DFT results

reaction Ir(CH2CHCH2)2* + O* → Ir(CH2CHCH2)* + CH2CH(CH2)O* on the Ir(211) surface by RPBE//rev-vdW-DF2 (remark: only an estimate, as no saddle converged) → transition-state energy relative to the separately adsorbed reactants 2.45 eV
reaction CH3CHC(O)CHCHCCH* + O* → CH2CHC(O)CHCHCCH* + OH* on the Mo(110) surface by rev-vdW-DF2 (remark: this method missed its lab check) → transition-state energy relative to the separately adsorbed reactants 1.36 eV
reaction cod* + O* → cyclo[CCH2CH2CHCHCH2CH2CH]* + OH* on Rh(211), cod: 1,5-cyclooctadiene by optB88-vdW//rev-vdW-DF2 (remark: the same calculation in rev-vdW-DF2 missed its lab check) → transition-state energy relative to the separately adsorbed reactants 1.20 eV
reaction Ti(CH3CH(CH2)CH3)CpCl2* + H* → TiCpCl2* + CH3CH(CH3)CH3* on Al-terminated Al3Ti(110) by optB88-vdW//rev-vdW-DF2 (remark: the same calculation in rev-vdW-DF2 missed its lab check) → transition-state energy relative to the separately adsorbed reactants 0.70 eV
Sc(C5H5)2Cl* + Al(CH3)2* → Sc(C5H5)2* + Al(CH3)2Cl* on Al3Sc(111) (Al/Sc-terminated) by r²SCAN+rVV10//rev-vdW-DF2 (remark: the same calculation in rev-vdW-DF2 missed its lab check; the saddle is only one stage's, and another may be higher; DFT didn't follow the whole path) → transition-state energy relative to the separately adsorbed reactants 0.52 eV
reaction Ti(NH2)(Cp)* + H* → Ti(NH2)* + CpH* on N/Ti-terminated TiN(100) by r²SCAN+rVV10//rev-vdW-DF2 (remark: the same calculation in rev-vdW-DF2 missed its lab check; a lower minimum lies just before the saddle; only an estimate, as no saddle converged) → transition-state energy relative to the separately adsorbed reactants 2.56 eV
reaction CHCHCHCHCHO* + O* → CHCHCHCCHO* + OH* on the Cu(111) surface by r²SCAN+rVV10//rev-vdW-DF2 (remark: the same calculation in rev-vdW-DF2 missed its lab check) → transition-state energy relative to the separately adsorbed reactants 1.15 eV
reaction C2H4* + O* → CH2CH* + OH* on the W(110) surface by RPBE//rev-vdW-DF2 → transition-state energy relative to the separately adsorbed reactants 1.48 eV
reaction NH3* + O* → NH2* + OH* on the Ru(10-15) surface by RPBE//rev-vdW-DF2 → transition-state energy relative to the separately adsorbed reactants 0.90 eV
Langmuir–Hinshelwood reaction between NH3* and Br* giving NH2* and HBr* on Mo/N-terminated beta-Mo2N(001) by rev-vdW-DF2 (remark: this method missed its lab check; the program warned about an electronic state) → transition-state energy relative to the separately adsorbed reactants 2.01 eV
the reaction MoO(OH)Cl2* + H* → MoOCl2* + H2O* on Si-terminated Mo3Si(110) by r²SCAN+rVV10//rev-vdW-DF2 (remark: the same calculation in rev-vdW-DF2 missed its lab check; a lower path, on which other bonds change too, may exist; only an estimate, as no saddle converged) → transition-state energy relative to the separately adsorbed reactants 1.83 eV
reaction of adsorbed TaHF4 with adsorbed H to form adsorbed TaF4 and adsorbed H2 on the Al-terminated (110) facet of Al3Ta by r²SCAN+rVV10//rev-vdW-DF2 (remark: the same calculation in rev-vdW-DF2 missed its lab check) → transition-state energy relative to the separately adsorbed reactants 0.65 eV
the reaction Si2H6* + Cl* → SiH3SiH2* + HCl* on Ni-terminated δ-Ni2Si(100) (axes b < a < c) by r²SCAN+rVV10//rev-vdW-DF2 (remark: the same calculation in rev-vdW-DF2 missed its lab check) → transition-state energy relative to the separately adsorbed reactants 1.45 eV
step in which adsorbed AlI3 and adsorbed CuI react to give adsorbed AlI4 and adsorbed Cu on Al-terminated θ-CuAl2(001) by RPBE//rev-vdW-DF2 (remark: further bonds break past the saddle) → transition-state energy relative to the separately adsorbed reactants 1.10 eV
reaction of adsorbed MoO2Br2 with adsorbed H to give adsorbed MoO2Br and HBr on the Si-terminated hexagonal MoSi2(10-11) surface by r²SCAN+rVV10//rev-vdW-DF2 (remark: the same calculation in rev-vdW-DF2 missed its lab check) → transition-state energy relative to the separately adsorbed reactants 1.66 eV
the reaction Rh(CH3)(CO)2* + H* → Rh(CO)2* + CH4* on Al/Rh-terminated RhAl(110) by rev-vdW-DF2 (remark: this method missed its lab check) → transition-state energy relative to the separately adsorbed reactants 0.83 eV
reaction Co(acac)2* + H* → Co(acac)* + Hacac* on Co/Si-terminated CoSi(100), Hacac: acetylacetone (enol), acac: acetylacetonate by optB88-vdW//rev-vdW-DF2 (remark: the same calculation in rev-vdW-DF2 missed its lab check; DFT didn't follow the whole path) → transition-state energy relative to the separately adsorbed reactants 1.52 eV
step in which surface-bound Al(N(CH3)2)3 and TiI4 react to leave Al(N(CH3)2)3I and TiI3 bound to the aluminum-terminated (110) face of gamma-TiAl by optB88-vdW//rev-vdW-DF2 (remark: the same calculation in rev-vdW-DF2 missed its lab check; an adsorbed state has a lower form, perhaps behind a barrier; the program warned about an electronic state; close to its periodic image, so may depend on the cell's size; a lower minimum lies just before the saddle; the top lies below the separated reactants or products) → transition-state energy relative to the separately adsorbed reactants -0.55 eV
the reaction WCl5* + H* → WCl4* + HCl* on Si-terminated tetragonal WSi2(112) by optB88-vdW//rev-vdW-DF2 (remark: the same calculation in rev-vdW-DF2 missed its lab check; close to its periodic image, so may depend on the cell's size; only an estimate, as no saddle converged; a reactant or product has no intact minimum) → transition-state energy relative to the separately adsorbed reactants 2.14 eV
reaction NH3* + O* → NH2* + OH* on the Co(0001) surface by optB88-vdW//rev-vdW-DF2 (remark: the same calculation in rev-vdW-DF2 missed its lab check; a lower minimum lies just before the saddle) → transition-state energy relative to the separately adsorbed reactants 0.90 eV
H transfer from N2H4* to Me-amd* to form HMe-amd* and NH2NH* on Ni(111), HMe-amd: N,N'-dimethylacetamidine, Me-amd: N,N'-dimethylacetamidinate by r²SCAN+rVV10//rev-vdW-DF2 (remark: the same calculation in rev-vdW-DF2 missed its lab check) → transition-state energy relative to the separately adsorbed reactants 0.68 eV
surface step NH3* + Cl* → NH2* + HCl* on the Hf/N-terminated (100) face of HfN by rev-vdW-DF2 (remark: this method missed its lab check; the program warned about an electronic state; freeing the products takes more than this barrier; a lower minimum lies just before the saddle; a reactant or product has no intact minimum) → transition-state energy relative to the separately adsorbed reactants 1.96 eV
the reaction SiH4* + Cl* → SiH3* + HCl* on Si-terminated PtSi(011) (axes b < a < c) by RPBE//rev-vdW-DF2 (remark: a lower path, on which other bonds change too, may exist) → transition-state energy relative to the separately adsorbed reactants 1.52 eV
reaction Ti(N(CH3)2)* + H* → Ti* + HN(CH3)2* on Si-terminated C49-TiSi2(021) (axes a < c < b) by optB88-vdW//rev-vdW-DF2 (remark: the same calculation in rev-vdW-DF2 missed its lab check) → transition-state energy relative to the separately adsorbed reactants 2.06 eV
the reaction Ni(Me-amd)* + H* → Ni* + HMe-amd* on Al/Ni-terminated NiAl(110), HMe-amd: N,N'-dimethylacetamidine, Me-amd: N,N'-dimethylacetamidinate by RPBE//rev-vdW-DF2 (remark: the saddle is only one stage's, and another may be higher; DFT didn't follow the whole path) → transition-state energy relative to the separately adsorbed reactants 1.25 eV
reaction Co(Me-amd)* + H* → Co* + HMe-amd* on Si-terminated CoSi2(111), HMe-amd: N,N'-dimethylacetamidine, Me-amd: N,N'-dimethylacetamidinate by rev-vdW-DF2 (remark: this method missed its lab check; only an estimate, as no saddle converged) → transition-state energy relative to the separately adsorbed reactants 1.03 eV